DFT results

Crystal; Space group; experimental value; Theory; Result
thortveitite-type In2Ge2O7; C2/m; -; HSE06; "HSE06 Fermi surface complexity factor for electrons 1; HSE06 conduction-band effective mass in the light-mass direction 0.27 m0; maximum eigenvalue of the electron effective mass tensor at the HSE06 level 0.30 m0; assured electron Fermi-surface complexity factor Nv*K* at the HSE06 level 1; assured electron DOS mass mde calculated with the HSE06 hybrid functional 0.28 m0; smallest HSE06 direct gap between the first and second conduction bands near the band edge (up to 5 eV) 4.62 eV"
La2Ni15In11; Cm; -; r2SCAN; "density ρ 8.83 g/cc; decomposition energy ΔEd (compound minus competing phases) 30 meV atom⁻¹; crystal binding energy relative to isolated atoms 3.96 eV per atom; DOS at EF 0.67 per eV per atom"
GeSbTe3; R-3; -; r2SCAN+rVV10; "shear modulus 15 GPa; Young's modulus 37 GPa"
ZrPtSn; F-43m; -; r2SCAN; "density ρ 10.36 g/cc; decomposition energy ΔEd (compound minus competing phases) -266 meV atom⁻¹; crystal binding energy relative to isolated atoms 6.00 eV per atom"
BiInTe; P-3m1; -; vdW-DF-cx; E_form -0.1 eV per atom
(010) SrCuScTe3 surface; Cmcm; -; r2SCAN; surface formation energy 0.5 J/m2
Bi2SnTe4; R-3m; formation enthalpy = -170.5 kJ/mol, or -0.2524 eV/atom (298 K, EMF); HSE06+D3; E_form -0.3 eV per atom
ordered MgSe0.75S0.25; R3m; -; HSE06; "calculated direct band gap 3.63 eV; density ρ 2.98 g/cc; decomposition energy ΔEd (compound minus competing phases) 18 meV atom⁻¹"